Calculated properties

## a parallel bilayer of CdI2-type ZnBr2 on ZrSe2 in AbC AbC stacking, sites lettered from the bottom, anions in capitals, strained to a common lattice
HSE06-D3(BJ) on r2SCAN+rVV10 geometries results
remark: not checked against measurements
electrostatic potential of the top vacuum region relative to the bottom one: 80.1 mV

## amorphous oxide of In and Ga in the atomic ratio 2:1, O atom (bonded to 3 In and 1 Ga; 2.99 Å from the defect) at an O vacancy holding one H (charge +1; as H on metal; the missing O was bonded to 2 In and 2 Ga; nearest metals Ga at 2.0 Å, In at 2.0 Å, In at 2.2 Å, Ga at 2.5 Å and Ga at 3.7 Å)
LAK on r2SCAN geometries results
remark: such values missed their lab check; a learned potential made the glass
¹⁷O quadrupolar coupling constant C_Q: 1.80 MHz

## the reaction CHCO* → CH* + CO* on Al/Ru-terminated RuAl(110)
harmonic transition-state theory on rev-vdW-DF2 results
remark: this method missed its lab check on barriers
log10 of the forward rate constant in s⁻¹ at 200 °C: 9.6
log10 of the forward rate constant in s⁻¹ at 300 °C: 10.3
log10 of the forward rate constant in s⁻¹ at 400 °C: 10.8
log10 of the reverse rate constant in s⁻¹ at 300 °C, per site at unit coverages: -2.1

## a-InGaZnO (In:Ga:Zn = 3:1:2), O atom (bonded to 4 Zn; 2.60 Å from the defect) at an O vacancy with one H 4.0 Å away (charge -1; as H on metal; the missing O was bonded to 2 In and 2 Zn; the metals nearest to the vacant site are In at 1.3 Å, In at 1.7 Å, In at 2.8 Å, Zn at 3.8 Å and Ga at 3.8 Å)
LAK on r2SCAN geometries results
remark: such values missed their lab check; a learned potential made the glass; metals trap two of the electrons, and in HSE06 such forms are almost never as stable as charge +1
¹⁷O quadrupolar coupling constant C_Q: 1.00 MHz

## HfZrO4 (space group Pc), F on O's site next to F on O's site, polar orthorhombic phase, Hf and Zr in alternate (001) planes, charge +1, spin 1/2, on the O site with 1 Hf and 2 Zr at a mean 2.11 Å and the O site with 2 Hf and 1 Zr at a mean 2.11 Å, about C1 symmetry, nucleus: Hf with 7 O at 2.06 to 2.32 Å, 3.27 Å from the atom with the most spin
HSE06 results
remark: this charge is never the stable one
site spin magnetisation (Voronoi-cell integration): 0.059 electrons
N$_p$↑ − N$_p$↓ in the atom's PAW sphere: 0.001 electrons
atomic d spin population ρ$_d$ (PAW sphere): 0.050 electrons

## HfO2 (space group Pca21), Sr on Hf's site next to interstitial H, charge -3, C1 symmetry, local vibrational mode: the 3rd highest of 3
r2SCAN results
fraction of the mode's kinetic energy localized on the defect's H atom: 0.93
mode kinetic energy fraction on O at 2.28 Å from the defect's H: 0.02
mode kinetic energy fraction on O at 2.20 Å from the defect's H: 0.02

## isolated slab with 6 metal-atom layers built from bulk P42/nmc ZrO$_2$ in the (101) orientation, indexed on a 3.6 × 3.6 × 5.2 Å cell, 2 H$_2$O adsorbed on each face, 2 Gd substituting for Zr and 1 O vacancy per 45 Å² cell, dopants in the central layers
PBEsol on r2SCAN+rVV10 geometries results
remark: not checked against measurements
ΔE$_{sol}$ (host + bixbyite Gd$_2$O$_3$ → doped host + monoclinic ZrO$_2$): -0.173 eV per Gd

## uncoated rutile-phase TiO$_2$(110), ordered monolayer of the phosphonic acid C11H25O4P (R-PO(OH)2 → RPO3H* + H*, R = 11-hydroxyundecyl, H* on a surface anion)
rev-vdW-DF2 results
remark: not checked against measurements; sensitive to the slab's thickness; a small difference, which magnifies errors; at one density or more, not every molecule is bonded to the surface; at one density or more, protons moved, so the layer isn't quite the equation's product
ΔE$_{rxn}$ per additional molecule for a coverage change from 3.49 to 5.23 nm⁻² (exothermic if negative): -1.8 eV

## O transfer from adsorbed N$_2$O to the surface, leaving adsorbed N$_2$, on Rh(111) already bearing 1.9 MeCp ligands per square nanometer, supercell area of 1.57 nm²
rev-vdW-DF2 results
remark: this method missed its lab check on clean surfaces' barriers; the clean surface's cell may differ in width
ΔE$_a$,app (covered − clean), with gas-phase reference states: -0.33 eV

## cubic zinc(II) selenide, Li$_{\mathrm{Zn}}$, charge -1, Td symmetry, atom: the defect's Li, with 4 Se as neighbours
r2SCAN results
Einstein frequency along the stiffest axis (all other atoms fixed): 375 cm^-1
middle principal Einstein frequency of the atom with the rest of the lattice held fixed: 370 cm^-1
lowest principal Einstein frequency of the atom with the rest of the lattice held fixed: 369 cm^-1

## amorphous InGaZnO$_4$ surface at a coverage of 6.9 OH per nm², O atom (in Cl2HOTi; bonded to H and Ti, and to Ga of the surface) of the adsorbed product of the step O-TiCl3* + H2O → O-TiCl2(OH)* + HCl (earlier: TiCl4 binds at O-H and loses Cl as HCl), adsorbed at an areal density of 0.86/nm²
PBEsol ΔSCF on r2SCAN+rVV10 geometries results
remark: its lab check passed, but had no case like this; one small patch, and a learned potential made the glass; the surface is metastable, as it has a lower form; the product may have lower forms
E$_B$(O 1s) (adsorbate-free surface E$_{vac}$ = 0, calibrated to one experimental line): 537.23 eV
O 1s binding energy shift relative to the substrate peak: 2.58 eV

## a-InGaZnO (In:Ga:Zn = 5:1:3), In atom (with a share of the trapped electrons; neighbours O at 2.14, 2.17, 2.23 and 2.30 Å; nearest metal In at 2.92 Å; 1.81 Å from the defect) at an O vacancy holding one H (charge -1; as H on metal; the missing O was bonded to 4 In; nearest metals In at 1.8 Å, In at 1.9 Å, In at 2.1 Å, In at 2.8 Å and Ga at 3.7 Å)
r2SCAN ΔSCF results
remark: not checked against measurements; a learned potential made the glass; it may ionize in a larger cell; metals trap two of the electrons, and in HSE06 such forms are almost never as stable as charge +1; without the cell's charged background, about 0.2 eV higher per unit of positive charge
In 3d core-level binding energy shift relative to the In average in the defect-free film: -0.52 eV

## ZrO$_2$:Ga (Pca2₁, 12.5% cation-site substitution, 3.12% of O sites vacant for charge balance), (111) film, ε$_{xx}$ = ε$_{yy}$ = +2%, single SQS cell (Zr$_{28}$Ga$_4$O$_{62}$), lowest unconstrained switching pathway found, 32 f.u. switched
PBEsol results
remark: not checked against measurements; the polar phase is strongly distorted
barrier height for polarization switching: 54.2 meV per formula unit

## amorphous Al$_2$O$_3$/amorphous InGaZnO$_4$ heterostructure, O atom (bonded to 1 Al at 1.81 Å and 2 Ga at 1.88 to 1.94 Å; 4.5 Å from the defect's centre; 0.1 Å into the amorphous Al2O3 from the interface) at an O vacancy (charge +2; 0.2 Å into the amorphous InGaZnO4 from the interface) in a stack
HSE06 results
remark: one small model of the interface; includes a wider rearrangement of the stack
ground-state intrinsic atomic orbital charge q$_{IAO}$ of O: -0.84 e

## α-aluminum oxide, N$_{\mathrm{O}}$-Hf$_{\mathrm{Al}}$, charge -1, spin 1/2, about C1 symmetry, nucleus: Al with 6 O at 1.85 to 2.00 Å, 3.46 Å from the atom with the most spin
r2SCAN on HSE06 geometries results
remark: the isotropic part lacks core polarization
isotropic hyperfine parameter a for ²⁷Al: 18.3 MHz
²⁷Al anisotropic hyperfine constant b (A∥ = a + 2b): 1.28 MHz

## β-Si3N4 (space group P63/m), Pd on Si's site, charge 0, spin 1, about C1 symmetry, nucleus: Pd with 4 N at 1.88 to 2.05 Å, part of the defect and with the most spin
HSE06 results
remark: transition-metal guests' couplings missed their lab check; the ground state is unsure; the orbital term is left out, and may be large
dipolar ¹⁰⁵Pd hyperfine coupling constant T (A∥ = A$_{iso}$ + 2T): 15.7 MHz

## aqueous cleavage of the Sn-O bond of Sn(OH)3-OSn(OH)2CH3 (a cluster model of a tin-oxo resist) by HF with H3O⁺, extra explicit H2O: 3, etchant: 1 mol/L, preassociated, pathway: metal binds incoming ligand first
ωB97M-V/C-PCM//B3LYP-D4 results
remark: this method missed its lab check; the metal has fewer neighbors than in many solids, so may react far more easily than its film; the metal may hold too few waters; ωB97M-V's barriers on metals are below measured ones; forms with a further bridge, which can be much lower, were left out
maximum Gibbs energy rise from the reactants or any minimum to a later transition state at 25 °C: 53.9 kJ mol⁻¹
decadic logarithm of the Eyring–Polanyi rate per bond in s⁻¹ at 25 °C with the pre-formed etchant complex at 1 mol dm⁻³: 3.4

## cobalt aluminide (space group Pm$\bar{3}$m, #221), one Br atom captured by the Co monovacancy, 8 Al and 6 Co around the bromine atom
RPBE on rescaled r2SCAN geometries results
remark: not checked against measurements; run without spin, though r2SCAN would give the crystal moments; the small cell strains the interstitial, raising its energy
ZPE-uncorrected E$_{bind}$(Br_i–vacancy) with attraction taken as positive: 4.75 eV
energy released when the vacancy captures an interstitial Br atom (positive if exothermic, with r²SCAN zero-point correction): 4.78 eV

## Si0.5Ge0.5(100)-(2×1), with one F on each dimer atom, etch step H(g) → H (on the site's neighbour Si), with the surface's Ge-Si parted (the first reaction of H• near the Si-Si back bond of (*GeF)(*Si)2SiF), near the site: one Si that starts bonded to Si at 2.35, Ge at 2.40, Ge at 2.40 and Ge at 2.40 Å, 1.22 nm² cell
HSE06-D3(BJ)//r2SCAN+rVV10 results
remark: not checked against measurements; one random arrangement of the alloy
reaction energy from separated reactants to product: -1.10 eV

## wurtzite gallium(III) nitride (space group P6$_3$mc, #186), Mn$_{\mathrm{Ga}}$-B$_{\mathrm{Ga}}$, minimum-energy configuration at every charge state
r2SCAN results
remark: not checked against measurements
lowest diagonal component of the elastic dipole tensor in its principal axes, for charge state +1 and a Fermi level at the valence band edge (positive if it swells the crystal): -21.1 eV
elastic dipole P$_{mid}$ (intermediate eigenvalue, positive for outward expansion of the crystal), charge +1, E$_F$ = VBM: -17.6 eV
most positive principal value of the elastic dipole tensor for charge state +1, Fermi level pinned at the VBM (positive for an expansive defect): -10.6 eV

## TaN (space group P-62m), cleavage on the (10-11) plane, ε-phase structure, cut between atomic planes 0.53 Å apart, with N outermost on both sides
r2SCAN results
remark: r2SCAN probably overstates the clean faces' magnetism
maximum local magnetic moment at a rigid opening of 1.4 Å: 0.14 μB
maximum local magnetic moment at a rigid opening of 1.9 Å: 0.17 μB
maximum local magnetic moment at a rigid opening of 2.6 Å: 0.12 μB
maximum local magnetic moment at a rigid opening of 3.6 Å: 0.11 μB
largest site magnetic moment with the two halves moved rigidly far apart: 0.12 μB

## amorphous oxide of In and Ga in the atomic ratio 1:5, O atom (bonded to 1 In and 2 Ga; 3.35 Å from the defect) at an O vacancy holding one H (charge -1; as H on metal; the missing O was bonded to 3 Ga; nearest metals Ga at 1.7 Å, Ga at 1.8 Å, Ga at 2.2 Å, In at 3.2 Å and Ga at 3.4 Å)
HSE06 on r2SCAN geometries results
remark: such values missed their lab check; a learned potential made the glass; metals trap two of the electrons, and in HSE06 such forms are almost never as stable as charge +1
¹⁷O quadrupolar coupling constant C_Q: 6.22 MHz

## α-quartz silicon dioxide (space group P3$_2$21, #154), Zr$_{\mathrm{Si}}$-Ga$_{\mathrm{Si}}$, N↑ − N↓ equivalent to 1 μB at q = 0 and 0 μB at q = -1
r2SCAN + one-dimensional multiphonon theory with HSE06 coupling results
remark: the pair isn't bound at some charges; from an extrapolated curve; near or past the s-wave limit, so it only shows fast capture; depends on where the coupling is taken; such values missed their lab check badly, and real capture can be far faster
σ$_p$ (direct multiphonon, 300 K, q = -1): 2.4e-13 cm²

## H-terminated Si(001)-(2×1) except at the reaction site, reaction Ga(CH3)3(g) → Ga(CH3)2* + CH3* (dissociative adsorption) at neighbouring atoms of two dimers in one row (bare Si and bare Si), 2.36 nm² supercell
rev-vdW-DF2//r2SCAN+rVV10 results
remark: not checked against measurements
pre-reaction adsorption energy, negative when bound: -0.88 eV
reaction energy relative to the separated reactants: -2.98 eV

## clean Mo(110), Co atom (in C5H5Co; bonded to 5 C, and to 4 Mo of the surface) of the adsorbed product of the step CoCp2 → Co(C5H5)* + C5H5*, adsorbed at an areal density of 0.89/nm²
RPBE ΔSCF on r2SCAN+rVV10 geometries results
remark: its lab check passed, but had no case like this; its calibration, in a metal, may not carry over; the product may have lower forms; less sure for a transition metal in a compound
Co 2p3/2 BE (vs. E$_F$, one-point calibration to experiment): 778.60 eV

## gas-phase electron–MoF$_2$Cl$_4$ collision process yielding the MoFCl$_4$⁺ fragment ion, a neutral F atom and 2 free electrons
CCSD(T)//ωB97X-D3(BJ) results
remark: not checked against measurements; some of this molecule's thresholds have a large triples correction
reaction threshold energy from thermochemistry at 0 K: 12.18 eV

## reaction Ru(C6H6)(chd)* + O* → Ru(C6H6)* + cyclo[CH(O)CH2CH2CHCHCH]* on Ru(10-15) precovered with 5.9 O per nm², 1.69 nm² cell, chd: 1,3-cyclohexadiene
harmonic transition-state theory on rev-vdW-DF2 results
remark: this method missed its lab check on clean surfaces' barriers; the layer rearranges into a higher form than its reference, and a lower one may exist; an adsorbate's ring lies on the surface, and has nearly left its metal; the barrier may be far too high, as the path may not begin at the reactant's lowest pose; the search may have missed a lower arrangement of the layer; the barrier may be too low, as DFT didn't follow the whole path; a lower path may have been missed; DFT didn't follow the whole path; may be too fast, as any rise to the separated fragments isn't counted
base-10 logarithm of the per-site forward rate constant in s⁻¹ at 200 °C and unit coverages: -8.5
base-10 logarithm of the per-site forward rate constant in s⁻¹ at 300 °C and unit coverages: -4.9
base-10 logarithm of the per-site forward rate constant in s⁻¹ at 400 °C and unit coverages: -2.3

## zinc-blende cadmium telluride (space group F$\bar{4}$3m, #216), Br$_{\mathrm{Te}}$, net charge +1 e
r2SCAN results
remark: such values missed their lab check, which had only other elements
Cd 3d core-electron binding energy shift ΔCEBE referenced to defect-free bulk (initial-state model, mean of 4 atoms at a distance of 3.0 Å from the defect centre): 0.46 eV
Te 3d core-electron binding energy shift ΔCEBE referenced to defect-free bulk (initial-state model, mean of 11 atoms at a distance of 4.6 Å from the defect centre): 0.30 eV

## amorphous Ga-Zn oxide (Ga:Zn = 5:1), Zn atom (neighbours O at 1.91, 1.93, 2.00 and 2.03 Å; nearest metal Ga at 2.84 Å; 2.54 Å from the defect) at an O vacancy (charge +2; the missing O was bonded to 3 Ga and 1 Zn; nearest metals Ga at 1.9 Å, Ga at 2.3 Å, Zn at 2.5 Å, Ga at 2.8 Å and Ga at 3.0 Å)
r2SCAN results
remark: such values missed their lab check; a learned potential made the glass; includes a lasting rearrangement of the glass; the sign means little, as η is near 1
⁶⁷Zn quadrupolar coupling constant C_Q: 18.0 MHz
η (EFG): 0.96

## 4H-silicon carbide, Ta$_{\mathrm{C}}$, 4H polytype, C k site, charge state +3, off-site Ta resembling an interstitial-vacancy pair, free-carrier scattering neglected, defect concentration 1×10²⁰ cm⁻³, directionally averaged
r2SCAN + T-matrix and Boltzmann transport results
remark: this method missed its lab check on dopants that give free carriers; the defect's scattering is probably a little low
LTC at 300 K with a 20 nm boundary MFP: 19.0 W/(m·K)
LTC at 300 K with a 100 nm boundary MFP: 31.6 W/(m·K)
LTC at 300 K with a 1000 nm boundary MFP: 44.3 W/(m·K)

## hexagonal lanthana, N$_{\mathrm{O}}$-N$_{\mathrm{O}}$, charge +1, spin 1/2, on the O site with 6 La at a mean 2.73 Å and the O site with 4 La at a mean 2.39 Å, about Cs symmetry, nucleus: La with 6 O at 2.33 to 2.73 Å and 1 N at 2.91 Å, 2.91 Å from the atom with the most spin, mean of 2 alike
HSE06 results
remark: this charge is never the stable one; the isotropic part lacks core polarization
¹³⁹La isotropic hyperfine coupling constant: -1.43 MHz
anisotropic ¹³⁹La hyperfine coupling constant b (A∥ = a + 2b): 2.52 MHz

## amorphous SiO$_2$/amorphous InGaZnO$_4$ heterostructure, O atom (bonded to 1 H at 0.97 Å, 1 Zn at 2.12 Å and 2 In at 2.16 to 2.26 Å; bonded to the added H; 2.1 Å into the amorphous InGaZnO4 from the interface) at a Ga vacancy with added 2 H (charge +1; 2.1 Å into the amorphous InGaZnO4 from the interface) in a stack
r2SCAN ΔSCF on HSE06 geometries results
remark: atoms' shifts narrowly missed their lab check; one small model of the interface; includes a wider rearrangement of the stack; an unsure alignment; atoms move off their sites
O 1s BE shift vs. the same atom without the defect: 1.81 eV